{"formula": "Si(110)–H surface", "case": "band of the bend of GeH bonded to Ge and two Si (4 modes per cell) at the reacting site before the step H* + H* → H2(g) (at two bonded surface atoms (Ge-H and Ge-H)), 1.3 nm² surface cell", "xc": "r²SCAN+rVV10", "intensity-weighted band centre (harmonic) [cm^-1]": 581, "harmonic wavenumber ν̃ of the deuterated analogue (D instead of H) [cm^-1]": 416}
{"formula": "amorphous SiO2 with a surface OH density of 4.1 nm⁻²", "case": "band of the symmetric C-H stretch of CH2 bonded to C and Si (one mode per cell) at the reacting site after the step O-H* + Si(nPr)(OMe)3 → O-Si(nPr)(OMe)2* + MeOH, 1.5 nm² surface cell", "xc": "rev-vdW-DF2", "remark": "such values missed their lab check in r2SCAN+rVV10; one small patch, and a learned potential made the glass; the product may have lower forms", "harmonic normal-mode frequency [cm^-1]": 2911}
{"formula": "β-Si3N4(0001) with 6.0 F and 6.0 NH per nm²", "case": "band of the Si-F stretch of F bonded to Si (mixed with the motion of the slab's own bonds; 9 modes per cell), 1.5 nm² surface cell", "xc": "r²SCAN+rVV10", "remark": "such values missed their lab check in r2SCAN+rVV10", "intensity-weighted band centre (harmonic) [cm^-1]": 885, "harmonic wavenumber ν̃ of the deuterated analogue (D instead of H) [cm^-1]": 887}
{"formula": "hydroxylated m-HfO2(001) with 7.6 bridging OH/nm²", "case": "band of the bend of OH bonded to two Hf (the highest in wavenumber of 5 such; one mode per cell) at the reacting site after the step O-H* + HfCl4 → O-HfCl3* + HCl, 1.1 nm² surface cell", "xc": "rev-vdW-DF2", "remark": "such values missed their lab check in r2SCAN+rVV10; the product may have lower forms", "harmonic normal-mode frequency [cm^-1]": 1203}
{"formula": "alpha-aluminum oxide", "sg": "R-3c", "case": "fluorine–carbon complex (F_{O}–C_{Al}), charge 0, C1 symmetry, local vibrational mode: the highest of 2", "xc": "PBEsol at r²SCAN's lattice", "remark": "its lab check passed, but had no case like this", "mode frequency (harmonic) [cm^-1]": 944}